Computed values

| Compound | Space group | System | Theory | Remark | Classical barrier to electron trapping by the defect in charge state -1, from configuration-coordinate curves [eV] | Marcus-theory energy barrier to electron capture, initial charge -1 [eV] |
|---|---|---|---|---|---|---|
| monoclinic HfO2 | P21/c | Lu on Hf's site next to a vacancy of O, on the O site with 3 Hf neighbours at a mean 2.08 Å, net spin 0 μB at charge -1 and 1 μB at charge -2 | DD-r2SCAN | the pair isn't bound at some charges; from an extrapolated curve; such barriers missed their lab check, and real ones can be far lower | 0.03 | 0.04 |